First-principles data

Task: estimate the r²SCAN+rVV10 result for hexagonal thallium lutetium fluoride (TlLuF₆) (P6̄m2, no. 187).
Answer: heat of formation -3.17 eV atom⁻¹

Q: What does DFT (r2SCAN) give for LaFe2P2 (I4/mmm)?
A: The largest local moment is 2.35 μB, the μ0M is 0.00 T, the absolute DOS spin polarization at EF is 0.0 % and the lowest energy among non-FM spin configurations, referenced to FM is -108 meV per magnetic atom.

Q: What does DFT-PBE give for L10 MnNi?
A: The largest local moment is 3.08 μB, the μ0M is 0.00 T, the absolute DOS spin polarization at EF is 0.0 % and the lowest energy among non-FM spin configurations, referenced to FM is -283 meV per magnetic atom.

Task: estimate the an independent-particle absorption spectrum (r²SCAN+rVV10, shifted to HSE06's gap) result for cubic Cs₂LiIr(CN)₆ (Fm3̄m, no. 225) (gap: HSE06, wavelength: 589, thickness: 500).
Answer: theoretical energy of the absorption threshold above the fundamental gap 0.42 eV, polarization-dependent absorption edge shift 0.00 eV, absorption coefficient at 589 nm 0.00 per μm, maximum theoretical power conversion efficiency (PCE) of a solar absorber layer 500 nm thick 0.0 %, index of refraction n for 589 nm light 1.73 and birefringence (λ = 589 nm) 0.000